Computed values

Q: What does HSE06 give for Cr on Si's site in β-Si3N4 [P63/m] (charge -2, spin 2, about Cs symmetry, nucleus: N with 2 Si at 1.65 to 1.66 Å and 1 Cr at 1.94 Å, 1.94 Å from the atom with the most spin)?
A: The isotropic part of the nitrogen-14 hyperfine tensor is -3.49 MHz, the b(¹⁴N) in A∥ = a + 2b is 0.15 MHz, the Voronoi spin population of the atom is 0.040 electrons, the N<sub>s</sub>↑ − N<sub>s</sub>↓ in the atom's PAW sphere is -0.005 electrons and the integrated p spin density inside the atomic PAW sphere is -0.013 electrons.

Task: estimate the HSE06 result for interstitial Ni in wurtzite GaN [P63mc] (charge +1, spin 1/2, about Cs symmetry, nucleus: N with 1 Ni at 1.92 Å and 4 Ga at 1.93 to 2.10 Å, 1.92 Å from the atom with the most spin).
Answer: isotropic part of the nitrogen-14 hyperfine tensor 3.39 MHz, b(¹⁴N) in A∥ = a + 2b 3.30 MHz, e²Qq/h (¹⁴N) -0.54 MHz, EFG asymmetry parameter η 0.37, Voronoi spin population of the atom 0.064 electrons and N<sub>s</sub>↑ − N<sub>s</sub>↓ in the atom's PAW sphere 0.002 electrons

Q: What does HSE06 give for an interstitial H atom neighboring a B vacancy defect (H<sub>i</sub>–v<sub>B</sub>) in hexagonal boron nitride (at the measured lattice, charge 0, spin 1, about C2v symmetry, nucleus: N with 1 H at 1.02 Å and 2 B at 1.42 Å, 2.76 Å from the atom with the most spin)?
A: The isotropic part of the nitrogen-14 hyperfine tensor is 6.66 MHz, the b(¹⁴N) in A∥ = a + 2b is 2.19 MHz, the e²Qq/h (¹⁴N) is 1.81 MHz, the EFG asymmetry parameter η is 0.67, the Voronoi spin population of the atom is 0.058 electrons and the N<sub>s</sub>↑ − N<sub>s</sub>↓ in the atom's PAW sphere is 0.006 electrons.

Task: estimate the PBEsol on HSE06 geometries result for a N vacancy defect (v<sub>N</sub>) in wurtzite aluminum nitride [P6<sub>3</sub>mc] (charge +2, spin 1/2, about C3v symmetry, nucleus: N with 4 Al at 1.82 to 1.93 Å, 3.17 Å from the atom with the most spin, mean of 3 alike).
Answer: isotropic part of the nitrogen-14 hyperfine tensor 2.22 MHz, b(¹⁴N) in A∥ = a + 2b 0.85 MHz, e²Qq/h (¹⁴N) 0.33 MHz and Voronoi spin population of the atom 0.017 electrons

Task: estimate the r2SCAN on HSE06 geometries result for B on Si's site next to a vacancy of N in Si2N2O [Cmc21] (charge -1, spin 1/2, about C1 symmetry, nucleus: N with 3 Si at 1.71 to 1.83 Å, 3.2 Å from the atom with the most spin) (remark: this charge is never the stable one; in a test radical the isotropic part was over 25% off the all-electron value).
Answer: isotropic part of the nitrogen-14 hyperfine tensor 28.5 MHz and b(¹⁴N) in A∥ = a + 2b 1.60 MHz

Q: What does DD-PBE0 on HSE06 geometries give for N on C's site next to interstitial N in 4H-SiC [P63mc] (4H polytype, charge +1, spin 1/2, on the quasi-cubic site of C, about Cs symmetry, nucleus: N with 4 Si at 1.85 to 1.92 Å, part of the defect, 3.78 Å from the atom with the most spin)?
A: The isotropic part of the nitrogen-14 hyperfine tensor is 7.66 MHz, the b(¹⁴N) in A∥ = a + 2b is 0.65 MHz, the e²Qq/h (¹⁴N) is -0.97 MHz and the Voronoi spin population of the atom is 0.012 electrons.

Q: What does HSE06 give for N substituting for O neighboring Mg substituting for Si (N<sub>O</sub>–Mg<sub>Si</sub>) in low quartz (silica) (charge -1, spin 1, about C1 symmetry, nucleus: N with 1 Si at 1.76 Å and 1 Mg at 2.12 Å, part of the defect and with the most spin)?
A: The isotropic part of the nitrogen-14 hyperfine tensor is 16.4 MHz, the b(¹⁴N) in A∥ = a + 2b is -22.0 MHz, the e²Qq/h (¹⁴N) is -5.57 MHz, the EFG asymmetry parameter η is 0.01, the Voronoi spin population of the atom is 1.815 electrons and the N<sub>s</sub>↑ − N<sub>s</sub>↓ in the atom's PAW sphere is 0.035 electrons.

Task: estimate the PBEsol on HSE06 geometries result for Cu on Zn's site next to N on O's site in wurtzite ZnO [P63mc] (charge +2, spin 1, about Cs symmetry, nucleus: N with 1 O at 1.36 Å, 1 Cu at 1.87 Å and 1 Zn at 2.13 Å, part of the defect and with the most spin).
Answer: isotropic part of the nitrogen-14 hyperfine tensor 23.0 MHz, b(¹⁴N) in A∥ = a + 2b 13.3 MHz, e²Qq/h (¹⁴N) 3.75 MHz and Voronoi spin population of the atom 0.918 electrons